monoclinic Li3S6UV2 (space group C2/m, No. 12); r2SCAN meta-GGA; electron density of states mass 5.3 m_e; effective density of conduction states at 300 K 3.1e+20 per cm³; distance to the next conduction band of its spin 0.08 eV; distance to the conduction bottom of the other spin 0.61 eV; hole mass 2.9 m_e; hole density of states mass 4.3 m_e
hexagonal Cl2Eu7F12 (space group P-6, No. 174); r2SCAN meta-GGA; electron density of states mass 0.38 m_e; effective density of conduction states at 300 K 5.9e+18 per cm³; distance to the next conduction band of its spin 0.49 eV; distance to the conduction bottom of the other spin 0.49 eV; hole density of states mass 44 m_e; effective density of valence states at 300 K 7.3e+21 per cm³
LaAsO3 (space group R3m); r2SCAN meta-GGA; electron density of states mass 2.4 m_e; effective density of conduction states at 300 K 9.2e+19 per cm³; distance to the next conduction band 0.73 eV; hole mass 9.3 m_e; hole density of states mass 30 m_e; effective density of valence states at 300 K 4.2e+21 per cm³
SrScAsO (space group Pmc21); r2SCAN meta-GGA; electron density of states mass 1.7 m_e; effective density of conduction states at 300 K 5.8e+19 per cm³; distance to the next conduction band 0.13 eV; hole mass 0.71 m_e; hole density of states mass 0.68 m_e; effective density of valence states at 300 K 1.4e+19 per cm³
CoAs2O6 (space group P-31m); r²SCAN+U; electron density of states mass 0.36 m_e; effective density of conduction states at 300 K 5.4e+18 per cm³; distance to the next conduction band of its spin 0.72 eV; hole mass 8.4 m_e; hole density of states mass 15 m_e; effective density of valence states at 300 K 1.4e+21 per cm³
monoclinic K2MgSe6Zr2 (space group C2/m, No. 12); r²SCAN+rVV10; electron density of states mass 2.0 m_e; effective density of conduction states at 300 K 7.4e+19 per cm³; distance to the next conduction band 0.15 eV; hole mass 0.63 m_e; hole density of states mass 1.6 m_e; effective density of valence states at 300 K 5.1e+19 per cm³
elpasolite Cs2NaYF6 (space group Fm-3m); r2SCAN meta-GGA; electron density of states mass 0.46 m_e; effective density of conduction states at 300 K 7.9e+18 per cm³; distance to the next conduction band 0.81 eV; hole mass 11 m_e; hole density of states mass 30 m_e; effective density of valence states at 300 K 4.2e+21 per cm³
trigonal Br6CeInMg (space group P-31c, No. 163); r²SCAN+U; electron density of states mass 30 m_e; effective density of conduction states at 300 K 4.2e+21 per cm³; distance to the next conduction band of its spin 0.00 eV; distance to the conduction bottom of the other spin 0.85 eV; hole density of states mass 13 m_e; effective density of valence states at 300 K 1.2e+21 per cm³
cubic BaMgO6SrTe (space group F-43m, No. 216); r2SCAN meta-GGA; electron density of states mass 0.39 m_e; effective density of conduction states at 300 K 6e+18 per cm³; distance to the next conduction band 2.73 eV; hole mass 2.0 m_e; hole density of states mass 6.2 m_e; effective density of valence states at 300 K 3.9e+20 per cm³
Ti2Br3Cl3 (space group Pm); r²SCAN+U+rVV10; electron density of states mass 16 m_e; effective density of conduction states at 300 K 1.6e+21 per cm³; distance to the next conduction band of its spin 0.00 eV; hole mass 3.0 m_e; hole density of states mass 7.5 m_e; effective density of valence states at 300 K 5.2e+20 per cm³
monoclinic C10H20N2O8 (space group Pc, No. 7); r²SCAN+rVV10; electron density of states mass 8.5 m_e; effective density of conduction states at 300 K 6.2e+20 per cm³; distance to the next conduction band 0.00 eV; hole mass 15 m_e; hole density of states mass 11 m_e; effective density of valence states at 300 K 8.6e+20 per cm³
cubic Lu2O7Ru2 (space group Fd-3m, No. 227); r2SCAN meta-GGA; electron density of states mass 1.2 m_e; effective density of conduction states at 300 K 3.2e+19 per cm³; distance to the next conduction band of its spin 0.29 eV; hole mass 2.0 m_e; hole density of states mass 1.8 m_e; effective density of valence states at 300 K 6.2e+19 per cm³
In2SiS3 (space group P-1); r²SCAN+rVV10; electron density of states mass 1.2 m_e; effective density of conduction states at 300 K 3.1e+19 per cm³; distance to the next conduction band 0.42 eV; hole mass 0.49 m_e; hole density of states mass 0.91 m_e; effective density of valence states at 300 K 2.2e+19 per cm³
orthorhombic La2N4SrTi (space group Cmcm, No. 63); r2SCAN meta-GGA; electron density of states mass 0.61 m_e; effective density of conduction states at 300 K 1.2e+19 per cm³; distance to the next conduction band 0.28 eV; hole mass 2.2 m_e; hole density of states mass 3.9 m_e; effective density of valence states at 300 K 1.9e+20 per cm³
triclinic Br6I2Tl3W (space group P-1, No. 2); r²SCAN+U+rVV10; electron density of states mass 1.2 m_e; effective density of conduction states at 300 K 3.1e+19 per cm³; distance to the next conduction band of its spin 0.70 eV; hole mass 3.4 m_e; hole density of states mass 4.2 m_e; effective density of valence states at 300 K 2.2e+20 per cm³
monoclinic As2Br9Tl3 (space group Cm, No. 8); r²SCAN+rVV10; electron density of states mass 0.37 m_e; effective density of conduction states at 300 K 5.6e+18 per cm³; distance to the next conduction band 0.71 eV; hole mass 1.2 m_e; hole density of states mass 2.6 m_e; effective density of valence states at 300 K 1e+20 per cm³